Computed values

A film, in (101) orientation, of AgSc4Mg (ca. 13 Å thick, outermost scandium exchanged for zirconium) was studied in EV93, where its electron work function equals 3.04 eV.